Computed values

With r²SCAN, we obtain for Mo2RuNi (space group #139) a basal-plane resistivity scaling figure of merit (ρ_0λ) of 7.000 10⁻¹⁶ Ω m² and a bulk resistivity × MFP, c direction of 10.09 10⁻¹⁶ Ω m².
With HSE, we obtain for PtCu2In (space group #119) an atomic volume of 14.9 Å³ per atom.
With GGA-PBEsol, we obtain for Sr2MgPbTe4 (space group P2/m) a hole conductivity effective mass (directional harmonic mean) of 0.921 m0, a shear modulus (VRH average) of 22.29 GPa, a Young's modulus (Voigt–Reuss–Hill average) of 56.53 GPa, a Poisson's ratio from the Hill-averaged bulk and shear moduli of 0.268 and a longitudinal acoustic velocity (polycrystalline average) of 3.492 km s⁻¹.
With mBJ, we obtain for Ba3Lu2O6 (space group I4/mmm) (on the lattice of Ba3In2O6) a computed min. direct gap of 4.036 eV.